DFT results

r2SCAN meta-GGA predicts that H_Te in zinc telluride (relaxed off-site H, interstitial–vacancy-like configuration, defect charge +1) has a H off-centering distance d_off of 1.08 angstrom.